Computed values

[r²SCAN on rescaled PBEsol geometries] an extra O atom in amorphous VN, begun with parallel moments, mean over cells, most stable site half filled in equilibrium with ideal triplet O2 gas (remark: not checked against measurements; this functional tends to overestimate metals' moments; a most stable site has a host atom moved to another place, and a lower one may have been missed; the glass itself settled at a site, which makes this unsure; the magnetic state may change with the impurity at a site; a learned potential made the glass): log10 of the gas pressure in bar (25 °C) = -109.2, log10 of the gas pressure in bar (100 °C) = -85.3, log10 of the gas pressure in bar (400 °C) = -43.1
[r2SCAN] Pca2₁ ZrO₂ with 6.25% Nd on cation sites, compensated by vacancies on 1.56% of O sites, ε_biax = 0%, (001) film, one Zr₃₀Nd₂O₆₃ SQS, monodomain, axes: 1 long, 3 along P (P = 0 in fluorite) (remark: not checked against measurements): piezoelectric constant d33,f of a clamped film (along its normal) = -4.26 pm/V
[r2SCAN] nitrogen substituting for carbon with added hydrogen close to the interface of SiO₂ with the (0001) and (000-1) faces of 4H-SiC, 3.9 Å into the 4H-SiC from its (0001) silicon-face interface with SiO₂ (interface 1) (remark: one site in one model; the passivant doesn't stay bonded at the defect; not checked against measurements): binding energy (positive if bound) relative to a free H atom (charge 0 before and after) = 2.31 eV, binding energy (positive if bound) relative to a free H atom (Fermi level at mid-gap of 4H-SiC) = 0.80 eV, binding energy (positive if bound) relative to a free H atom (Fermi level at the CBM of 4H-SiC) = 2.10 eV
[LC-ωPBE-D3(BJ)/SMD//B3LYP-D4] the aqueous cleavage of the Si-Si bond of SiH(SiH3)2-SiH3 (a cluster model of silicon) by HF, no further explicit waters, etchant at 1 mol/L, direct path with no adduct (remark: this method missed its lab check; the change with temperature is unreliable): log10 of the Eyring rate per bond in s⁻¹ (80 °C, 1 mol/L of etchant) = -16.4
[rev-vdW-DF2] O/Pd(111), least tightly bound of 3 adsorbed O per cell (5.0 per nm²), on its energetically most favorable site, with the others kept on the surface: height of O above the clean surface's top atoms = 1.17 Å, distance from O to the nearest Pd = 1.99 Å, distance from O to the nearest other O of the layer = 4.79 Å, Bader charge of O = -0.64 e
[harmonic transition-state theory on RPBE//rev-vdW-DF2] the reaction CH3OH* → CH3* + OH* on Mo(321) precovered with 7.2 Cl per nm², 1.11 nm² cell: log10 of the forward rate constant in s⁻¹ (200 °C) = 4.9, log10 of the forward rate constant in s⁻¹ (300 °C) = 6.5, log10 of the forward rate constant in s⁻¹ (400 °C) = 7.7, log10 of the backward rate constant in s⁻¹ (300 °C, per site at unit coverages) = -5.0
[BEEF-vdW on rev-vdW-DF2 geometries] clean Ru(0001) single-crystal surface, ordered monolayer of the phosphonic acid C18H39O3P (R-PO(OH)2 → RPO3H* + ½ H2, R = octadecyl), 4.54 molecules/nm², 2 per cell (remark: not checked against measurements): reaction energy per molecule (from the uncoated surface and the gas, negative if favourable) = -2.47 eV, work function of the uncoated surface = 5.23 eV
[PBEsol] a single Ti adatom at an A step (with a square microfacet) of Hf(0001) (remark: the same calculation in r2SCAN+rVV10 missed its lab check on barriers): hopping barrier on the upper terrace = 0.077 eV, hopping barrier along the step's foot = 0.538 eV, barrier for descending the step by a hop, from its upper edge = 1.458 eV, Ehrlich-Schwoebel barrier by a hop (descent saddle less terrace saddle) = 1.380 eV, barrier for descending the step by exchange, from its upper edge = 0.644 eV, Ehrlich-Schwoebel barrier by exchange (descent saddle less terrace saddle) = 0.567 eV
[DD-PBE0 on HSE06 geometries] monoclinic HfO₂, Mg_{Hf}–Cuᵢ center, charge +2, spin 1/2, about C1 symmetry, nucleus: Mg with 7 O at 2.02 to 2.44 Å and 1 Cu at 2.49 Å, part of the defect, 2.15 Å from the atom with the most spin: quadrupole coupling eQVzz/h of ²⁵Mg = 5.83 MHz, net spin on the atom (in its Voronoi cell) = -0.003 electrons
[B3LYP-D4/C-PCM] second intermediate in the aqueous cleavage of the Si-O bond of Si(CH3)2(OH)-OSiH3 (a cluster model of a low-k organosilicate) by H2PO4⁻, 3 further explicit waters, etchant at 1 mol/L, associative path; at this point: adduct: Si-O distance (bond to the leaving group) = 1.778 Å
[r²SCAN+rVV10//rev-vdW-DF2] an adlayer of atomic Cu on Al/Cu-terminated θ-CuAl2(101), 1.41 nm² cell (remark: not checked against measurements; the surface itself rearranges; may be far too high, as forms that rebuild the surface were set aside): mean formation energy per adsorbate (8.5 per nm², against Cu(s)) = -0.05 eV
[transition-state theory on PBEsol] single W adatom on 3% biaxially tensile-strained Al(111) (remark: not checked against measurements; functionals disagree on its spin; the prefactor is assumed, and may be tenfold off): rate per path of hopping in the easiest direction (25 °C) = 1.5 s⁻¹, rate per path of hopping in the easiest direction (100 °C) = 650 s⁻¹, rate per path of hopping in the easiest direction (250 °C) = 710000 s⁻¹, rate per path of hopping in the easiest direction (400 °C) = 3.6e+07 s⁻¹
[TASK on r²SCAN geometries] ZnO (P63mc) with Be on 1.39% of the Zn sites (5.9×10²⁰ cm⁻³), periodic array of neutral dopants, at the undoped r2SCAN lattice, no spin-orbit coupling (remark: not checked against measurements): theoretical band gap of the undoped host = 2.066 eV, theoretical gap between the doped cell's filled and empty bands (at the sampled k-points) = 2.094 eV
[r²SCAN ΔSCF on HSE06 geometries] Al₂O₃/Si(001) stack, O atom (bonded to 1 Si at 1.67 Å and 1 Al at 1.85 Å with an angle of 134°; 3.7 Å from the defect's centre; 0.2 Å into the amorphous Al2O3 from the interface) at interstitial H (charge -1; 0.9 Å into the Si from the interface) in a stack (remark: atoms' shifts narrowly missed their lab check; one small model of the interface): core-level O 1s binding-energy shift (relative to the same atom without the defect) = -1.64 eV
[rev-vdW-DF2] cyclo[C(CH₃)(SiI)CHCHCHCH](ads) on HfSi(210) (Si-terminated, axis convention b < c < a) (remark: some starts fell apart, so it may be short-lived): net Bader charge on the adsorbate = -0.64 e, work function change on adsorption (one adsorbate per 1.07 nm²) = -0.25 eV, highest harmonic wavenumber of the adsorbate = 3127 cm-1
[HSE06] wurtzite GaN with Fe on 16.7% of the cation sites, stress-free, one quasi-random Ga40Fe8N48 cell (remark: not checked against measurements; an electronic state is unsure): lattice constant a = 3.196 Å, lattice constant c = 5.183 Å
[r2SCAN] fcc Rh Σ5 (001) twist grain boundary containing Si, Rh substitutional site, 1.1 Å off the boundary plane, 1 solute/0.72 nm² (remark: this method missed its lab check): segregation energy from a substitutional site in bulk Rh (negative if bound) = -0.56 eV
[HISS] m-ZrO₂, point defect Sc_{Zr}, M_tot = 2 μ_B at q = +1, M_tot = 1 μ_B at q = 0, metastable state at q = 0 (remark: the same atoms are lower as another defect; such values missed their lab check): effective phonon energy (charge +1, along the +1/0 configuration coordinate) = 35 meV, relaxation energy (charge 0, from the geometry of charge +1) = 1.42 eV, Huang Rhys factor (charge 0, from the geometry of charge +1) = 33, effective phonon energy (charge 0, along the +1/0 configuration coordinate) = 38 meV, emission width at 0 K (electron capture at charge +1) = 0.56 eV
[r²SCAN ΔSCF] rocksalt MgO, Na_{Mg}–Hᵢ center, charge 0, atom: Mg with 6 O at 1.98 to 2.29 Å and 1 H at 2.00 Å, 2.0 Å from the defect (remark: such values missed their lab check, which had only other elements; the frozen core may make Mg's shifts 10 to 20% too large): core-level Mg 2p binding-energy shift (relative to the perfect crystal) = 0.30 eV, initial-state part of the Mg 2p shift (relative to the perfect crystal) = 0.33 eV, final-state (screening) part of the Mg 2p shift (relative to the perfect crystal) = -0.03 eV
[LAK on r²SCAN geometries] amorphous Ga-Zn oxide (Ga:Zn = 5:1), O atom (bonded to 3 Ga; 2.59 Å from the defect) at interstitial H (charge -1; as H on metal; nearest metals Ga at 1.7 Å, Zn at 1.7 Å, Ga at 3.0 Å, Ga at 3.1 Å and Ga at 3.2 Å) (remark: such values missed their lab check; a learned potential made the glass; usually not the lowest form at this charge; includes a lasting rearrangement of the glass): quadrupole coupling C_Q of ¹⁷O = -2.81 MHz
[PBE0-D3(BJ)/SMD//B3LYP-D4] Si-C bond-breaking step in wet etching of low-k SiCOH (modeled by the Si(CH₃)(OH)₂-CH₃ cluster) by aqueous HF₂⁻, extra explicit waters: 3, etchant: 1 M, mechanism: associative (remark: this method missed its lab check): Gibbs energy of the reactant complex relative to the separated reactants (25 °C) = 14.3 kJ/mol, Gibbs energy of the first transition state relative to the separated reactants (Si-F forms, 25 °C) = 72.5 kJ/mol, Gibbs energy of the intermediate relative to the separated reactants (adduct, 25 °C) = 68.7 kJ/mol, Gibbs energy of the second transition state relative to the separated reactants (Si-C breaks and H transfer, 25 °C) = 158.0 kJ/mol, Gibbs energy of the product complex relative to the separated reactants (25 °C) = -83.1 kJ/mol
[r2SCAN] 4H-SiC (P63mc), Sc on Si's site next to Ti on Si's site, 4H polytype, charge -1, on the Si site with 4 C at 1.88 to 1.89 Å (remark: such values missed their lab check): initial-state Si 2p binding-energy shift from the perfect crystal (one atom 2.7 Å from the defect's centre, the higher in value of 2 sorts there) = -0.41 eV, initial-state C 1s binding-energy shift from the perfect crystal (one atom 3.4 Å from the defect's centre, the lower in value of 2 sorts there) = -0.74 eV, initial-state C 1s binding-energy shift from the perfect crystal (one atom 3.4 Å from the defect's centre, the higher in value of 2 sorts there) = -0.14 eV, initial-state Si 2p binding-energy shift from the perfect crystal (one atom 3.4 Å from the defect's centre) = -0.48 eV, initial-state C 1s binding-energy shift from the perfect crystal (one atom 3.5 Å from the defect's centre) = -1.31 eV, initial-state Si 2p binding-energy shift from the perfect crystal (one atom 4.0 Å from the defect's centre) = -0.28 eV
[rev-vdW-DF2] clean Cu(110) single-crystal surface, ordered monolayer of the amine C10H6F17N (R-NH2 → RNH2*, R = 1H,1H,2H,2H-perfluorodecyl), 3.19 molecules/nm², 2 per cell (remark: not checked against measurements; a thicker slab binds a little more weakly): reaction energy per molecule (from the uncoated surface and the gas, negative if favourable) = -1.52 eV, reaction energy per area (from the uncoated surface and the gas, negative if favourable) = -4.8 eV/nm²
[PBE0-D3(BJ)/SMD//B3LYP-D4] the aqueous cleavage of the Ge-Ge bond of Ge(GeH3)3-GeH3 (a cluster model of germanium) by water (helped by NH3), 3 further explicit waters, etchant at 1 mol/L, direct path with no adduct (remark: this method missed its lab check; ωB97M-V's barriers for Ge and SiGe are far above those from measured etch rates): Gibbs energy barrier at 25 °C (largest rise from the reactants or any minimum reached first) = 140.7 kJ/mol, log10 of the Eyring rate per bond in s⁻¹ (25 °C, 1 mol/L of etchant) = -11.9